First-principles data

Tl2AlH5 [#123] was studied in GGA-PBEsol, where its volume equals 14.8 A^3/atom. CdAl4P4Te [R3m] (+1% uniaxial strain along [11-20]) was studied in SevenNet-0 (machine-learned potential), where its volume equals 23.1 A^3/atom. Within SevenNet-l3i5 (machine-learned potential), Ir2Ni [#71] is found to have a volume of 13.4 A^3/atom. Within HSE, La4RuIrAg2 [#6] is found to have a volume of 27.1 A^3/atom.